r2SCAN meta-GGA predicts that NiAu2Zn [P4mm] has a CIE L* of 81, an a* of 0.00, a b* (CIELAB color) of 5 and a C* (CIELAB color) of 5. r2SCAN+U predicts that YbV4O8 [P21/c] has a N_5d(E_F) of Yb in states/(eV·Yb atom) of 0.012, a N_4f(E_F) of Yb in states/(eV·Yb atom) of 1.88, a N_3d(E_F) of V in states/(eV·V atom) of 0.48 and a N_2p(E_F) of O in states/(eV·O atom) of 0.063.